DFT results

- Al at the Σ5 (210)/[001] symmetric tilt GB in body-centred cubic W, solute on the W site 2.4 Å away from the interface plane, boundary area of 0.90 nm² per solute atom: r²SCAN (remark: this method missed its lab check) dopant or impurity segregation energy, bulk W substitutional site as zero (negative if trapped) -0.35 eV
- Ru at the coincidence interface of W(001) with TiN(001), substituting on the most compressed W site, one solute atom per 0.80 nm², matched at 8:9 surface cells, rotated by 45°, TiN strained by -0.2% and -0.2%: r²SCAN (remark: not checked against measurements; an idealized interface, with no sites tried inside the TiN) dopant or impurity segregation energy, bulk W substitutional site as zero (negative if trapped) -1.63 eV